Simulation summary

Calculations on the TaC(001)–Ba(110) interface with r2SCAN+rVV10 yield a work of separation W_sep of 1.33 J/m2, a min(W_sep, 2γ_metal) of 0.798 J/m2, an equilibrium contact angle of 0 degrees and a metal–substrate distance of 2.77 Å.
Calculations on Al0.125Ga0.875N/Al0.8125Ga0.1875N on Al0.125Ga0.875N(0001) with HSE06+SOC (remark: this method failed a lab check: barrier for holes) yield a VBM of Al0.125Ga0.875N relative to Al0.8125Ga0.1875N of 0.372 eV.
Calculations on an InGaAs2(100) [zincblende (110)]/FeSi(100) stack with r2SCAN+rVV10 yield a work of separation W_sep of 1.85 J/m2, a shortest distance across the interface of 2.28 Å and an interface dipole (ID) of -0.251 eV.
Calculations on the Ga2AsP(112) [zincblende (110)]/InPO4(001) heterojunction with r2SCAN+rVV10 with HSE06 band edges yield a VBM of Ga2AsP relative to InPO4 of 2.01 eV and a CBM of Ga2AsP relative to InPO4 of -0.759 eV.
Calculations on the 2D heterostructure MgBr2/GaSe with r2SCAN+rVV10 yield an areal binding energy of 10.2 meV/Å^2, a d_int of 3.60 Å and an interfacial dipole shift of -0.0638 eV.
Calculations on a V(110)/ZnAl2O4(110) stack with r2SCAN+rVV10 yield a shortest distance across the interface of 2.02 Å and an interface dipole (ID) of 1.17 eV.
Calculations on a NbIr(110)/TiC(100) stack, fit 2 with r2SCAN+rVV10 yield a work of separation W_sep of 3.59 J/m2, a shortest distance across the interface of 2.10 Å and a junction contact potential of -0.136 eV.
With r2SCAN with HSE06 band edges, we obtain for an Ag contact on ZnTe(001) (remark: this method failed a lab check: a barrier's change between two contacts on one III–V crystal; this method failed a lab check: a barrier's change between two nitrides or other such compounds on Si or Ge) a Schottky barrier to the conduction band of 1.27 eV and a Schottky barrier to the valence band of 0.692 eV.
Calculations on Sb(0001) on PbF2(111) (fluorite structure) with r2SCAN+rVV10 with HSE06 band edges yield a Schottky barrier to the conduction band of 2.19 eV.
With r2SCAN+rVV10, we obtain for Na2Pt(OH)6 in bilayer form an ideal work of separation of 0.560 J/m2, a shear stiffness of 163 GPa/nm and a van der Waals gap (nucleus to nucleus) of 0.874 Å.
With r2SCAN with hybrid band edges, we obtain for the interface between a-LaScO3 and 4H-SiC (remark: a learned potential made the glass) a VBM of 4H-SiC relative to LaScO3 of 2.29 eV.
Calculations on a Nb5B6(010) contact to Sr3SiO5(101) with r2SCAN+rVV10 with HSE06 band edges (remark: this method failed a lab check: a barrier's change between two metals on one substrate) yield a Schottky barrier to the conduction band of 1.72 eV and a Schottky barrier to the valence band of 3.90 eV.
With r2SCAN, we obtain for the Ti-Mn-Fe compound TiMnFe4 [F-43m, No. 216] a calculated density of 7.01 g/cm3, an E_hull (compound itself excluded from the hull) of -8 meV atom⁻¹, a cohesion energy of 4.55 eV/atom and a density of states at the Fermi level of 0.43 per eV per atom.
With r2SCAN+rVV10 with HSE06 band edges, we obtain for the polar orthorhombic hafnia-structured HfO2(100)–Pt(111) interface a Schottky barrier to the conduction band of 2.53 eV. As measured, Pt on HfO2 has a Schottky barrier for electrons of 3.3 eV (film, from band gap minus valence band offset, XPS).
With r2SCAN+rVV10 with HSE06 band edges, we obtain for a FePt(100) contact to Cu2SnS3(010) (remark: this method failed a lab check: a barrier's change between two metals on one substrate) a Schottky barrier to the conduction band of -0.0501 eV and a Schottky barrier to the valence band of 0.653 eV.
Calculations on a SrMg(100) contact to MgO(100) with r2SCAN+rVV10 with HSE06 band edges (remark: this method failed a lab check: a barrier's change between two metals on one substrate) yield a Schottky barrier to the conduction band of 2.46 eV and a Schottky barrier to the valence band of 4.23 eV.